First-principles data

Crystal; System; Theory; Remark; Result
exchange reaction Ta(CH3)3Cl2(g) + Zn(C2H5)2(g) → Ta(C2H5)(CH3)2Cl2(g) + Zn(C2H5)(CH3)(g); -; r2SCAN-D4//ωB97X-D3(BJ); "not checked against measurements; DFT didn't confirm the whole path"; H(TS) − ΣH(isolated starting reactants) at 298 K for step 2 of 2 on the singlet path 18.2 kJ mol⁻¹
the gas-phase oxygen transfer Ir(hfac)(CO)2 + N2O → IrO(hfac)(CO)2 + N2; hfac: hexafluoroacetylacetonate; r2SCAN-D4//ωB97X-D3(BJ); "the same calculation in ωB97M-V missed its lab check on activation energies; a far lower saddle may exist"; H(TS) − ΣH(isolated starting reactants) at 298 K for step 2 of 2 on the singlet path 165.6 kJ mol⁻¹
gas-phase reaction MoH2Cp2 + Si(OCH3)(OSiH3)3 → MoH(OSi(OSiH3)3)Cp2 + CH4; "second reactant: a molecular model of a methoxy group; surface modeled: silica"; ωB97M-V//ωB97X-D3(BJ); not checked against measurements; H(TS) − ΣH(isolated starting reactants) at 298 K for step 2 of 2 on the singlet path 74.1 kJ mol⁻¹
gas-phase ligand exchange CoCp2 + Al(CH3)3 → Co(CH3)Cp + Al(CH3)2Cp; -; PW6B95-D3(BJ)//ωB97X-D3(BJ); not checked against measurements; transition-state enthalpy at 298 K relative to the separated reactants, quartet path, step 1 of 2 15.7 kJ mol⁻¹
gas-phase conversion of Ta(OH)3Br2 to Ta(OH)4Br via protonolysis by H2O with release of HBr; -; CCSD(T)//ωB97X-D3(BJ); "the same calculation in ωB97M-V missed its lab check on activation energies; its basis overbinds saddles with such heavy atoms, so the barrier is probably too low"; H(TS) − ΣH(isolated starting reactants) at 298 K for step 2 of 2 on the singlet path -16.1 kJ mol⁻¹
gas-phase ligand exchange Ir(Me-amd)(CO)2 + Zn(C2H5)2 → Ir(C2H5)(CO)2 + Zn(Me-amd)(C2H5); Me-amd: N,N'-dimethylacetamidinate; r2SCAN-D4//ωB97X-D3(BJ); "not checked against measurements; DFT didn't confirm the whole path; the saddle lies below the separated products; part of the path wasn't followed, so the barrier may be higher"; singlet TS enthalpy at 298 K with respect to the isolated reactants -5.0 kJ mol⁻¹